Computed values

C, sheet by PBE -> work function 4.25 eV
ReSSe, isolated sheet by LDA -> work function 4.62 eV
CoCl$_{2}$, isolated sheet, uniaxial strain of +1.5% parallel to the shortest primitive vector by PBEsol -> work function 6.00 eV
ZrSnTe$_{4}$, isolated sheet, -2% equibiaxial in-plane strain by revPBE -> work function 5.03 eV
TaSnS4, sheet, on the lattice of TaSnSe4 by PBE -> work function 5.81 eV
CoSb2Te4, sheet, +0.75% biaxial strain in its plane by PBE -> work function 4.15 eV
WVS4, sheet by PBE -> work function 5.85 eV
TaSe2, sheet, +1.5% uniaxial strain along a shortest lattice vector, other dimensions held by PBEsol -> work function 5.52 eV
YCI, sheet by r2SCAN -> work function 4.35 eV
WHfS4, sheet, on the lattice of WMoS4 by r2SCAN -> work function 6.04 eV
TiSe$_{2}$, isolated sheet by PBEsol -> work function 5.35 eV
ZrTe$_{2}$, isolated sheet, uniaxial strain of -0.5% parallel to the shortest primitive vector by PBEsol -> work function 4.94 eV
NbWS$_{2}$Se$_{2}$, isolated sheet, -1.5% equibiaxial in-plane strain by LDA (remark: doubtful) -> work function 6.01 eV
TiSTe, isolated sheet, +2% equibiaxial in-plane strain by PBE+SOC -> work function 4.98 eV
HfTi$_{2}$Se$_{6}$, isolated sheet, uniaxially strained in-plane by +1.2%, normal to a shortest lattice vector by TPSS -> work function 5.24 eV
CdWMoO6, sheet by LDA -> work function 4.87 eV
CaSnSe2Te, sheet by r2SCAN (remark: doubtful) -> work function 5.46 eV
NbWS$_{2}$Te$_{2}$, isolated sheet by LDA (remark: doubtful) -> work function 5.81 eV
TaSnS$_{3}$Se, isolated sheet by PBEsol -> work function 5.35 eV
WReS4, sheet by RPBE -> work function 4.23 eV
HgSiCSe, isolated sheet by PBE (remark: doubtful) -> work function 4.03 eV
Zr4S4Te3Se, sheet by PBEsol -> work function 4.84 eV
W$_{2}$VS$_{4}$Se$_{2}$, isolated sheet by PBE (remark: doubtful) -> work function 5.33 eV
WTaSe$_{2}$Te$_{2}$, isolated sheet by PBEsol (remark: doubtful) -> work function 4.71 eV
TaTe2, sheet by r2SCAN -> work function 5.03 eV
Re2S3Se, ultrathin sheet by PBE+SOC (remark: doubtful) -> work function 4.60 eV
SnIn$_{2}$Te$_{4}$, isolated sheet by PBEsol -> work function 5.06 eV
AlSb, isolated sheet by r2SCAN (remark: doubtful) -> work function 4.42 eV
TaSbBr, isolated sheet by r2SCAN (remark: doubtful) -> work function 3.29 eV
GeSSe, isolated sheet by LDA (remark: doubtful) -> work function 5.62 eV
GeIn$_{2}$Te$_{4}$, isolated sheet by r2SCAN -> work function 5.32 eV
TaNBr, sheet by PBEsol (remark: doubtful) -> work function 4.75 eV